Crystal & Symmetry & Theory & Formation enthalpy [eV/atom] \\
\hline
AgHfPdZn & F$\bar{4}$3m, #216 & PBEsol & -0.34 \\